{"compound": "β-Si3N4(0001) with 6.0 NH2 and 6.0 NH per nm²", "system": "one impact of a neutral 50 eV Ar atom, incident along the normal, on a line that passes 1.55 Å from H 0.1 Å above the top and 0.40 Å from H 0.8 Å below the top, slab at 0 K, at the moment of the greatest force on the projectile", "method": "r2SCAN+rVV10 on r2SCAN geometries", "remark": "not checked against measurements; one trajectory, not a mean", "potential energy referenced to the undisturbed surface and a distant projectile [eV]": 15.17}
{"compound": "Si(111), with one H on each top Si atom, after 5.2 exchanges per nm² of H for Br", "system": "one impact of a neutral 25 eV Ar atom, incident along the normal, on a line that passes 0.73 Å from Br 2.2 Å above the top and 0.72 Å from Si at the top, slab at 0 K, at the moment of the greatest force on the projectile", "method": "r2SCAN+rVV10 on r2SCAN geometries", "remark": "not checked against measurements; one trajectory, not a mean", "potential energy referenced to the undisturbed surface and a distant projectile [eV]": 14.69}
{"compound": "initially bare monoclinic HfO2(-111), after adding 5.3 HF per nm²", "system": "one impact of a neutral 25 eV Ar atom, incident along the normal, on a line that passes 1.68 Å from H 0.8 Å below the top and 1.51 Å from O 1.7 Å below the top, slab at 0 K, at the moment of the greatest force on the projectile", "method": "RPBE on r2SCAN geometries", "remark": "not checked against measurements; one trajectory, not a mean", "potential energy referenced to the undisturbed surface and a distant projectile [eV]": 20.33}
{"compound": "AlN(0001):NH2(0.75 ML)+NH3(0.25 ML) on top Al atoms", "system": "one impact of a neutral 25 eV Ar atom, incident along the normal, aimed at a point 0.1 Å from the highest Al atom, on a line that passes 0.75 Å from H 0.6 Å above the top and 0.90 Å from H 0.5 Å above the top, slab at 0 K, at the moment of the greatest force on the projectile", "method": "r2SCAN+rVV10 on r2SCAN geometries", "remark": "not checked against measurements; one trajectory, not a mean", "potential energy referenced to the undisturbed surface and a distant projectile [eV]": 8.32}